DFT results

Compound, Case, Method, Remark, "Energy change on reaction, starting from the free gas and the gas-free glass (negative when favoured) [eV]"
amorphous SiO2, "reaction Si-O + H2O → Si-OH + H-O of one molecule with one Si-O bond, at one 1.65 Å bond picked for a low product, with the attacked Si bonded to 4 O, and the leaving O to 2 Si at an angle of 157° to the bond", PBE0-D3(BJ) on r2SCAN+rVV10 geometries, the same calculation in r2SCAN+rVV10 missed its lab check on reaction energies; a learned potential made the glass, -0.80